Simulation summary

crystal; symmetry; system; theory; remark; result
triclinic Zr2HfSe2Te4; P1, No. 1; substitutional antimony on the tellurium site (SbTe) (site 1 of 4), on 1 of 16 sublattice sites; PET-MAD-S 1.6 (machine-learned potential); doubtful: it includes the strain energy of another functional's geometry; ΔE_sub 1.60 eV
orthorhombic Co6Mn5Ge; Immm, No. 71; -; PBEsol; -; "D(E) averaged from about 0.4 eV below to about 0.4 eV above EF 0.655 states/eV per atom; spin polarization P close to the Fermi level 77.39 %; maximum local spin moment 2.788 μ_B"
Ta2Nb5; I4/mmm; -; r2SCAN+D3(BJ)+SOC; -; D(E) averaged from about 0.2 eV below to about 0.2 eV above EF 1.422 states/eV per atom
monoclinic HgMgO2(0 0 1) surface; C2/c, No. 15; 8.0 Å thick layer; HSE06; -; electron affinity χ 2.83 eV